Calculated properties

[DFT (r2SCAN)] Y₂Zn₂O₅ [R-3m, #166]: density = 5.21 g/cm³, energy above competing phases = 294 meV/atom, cohesive energy = 5.40 eV/atom, states at Fermi level = 0.20 per eV per atom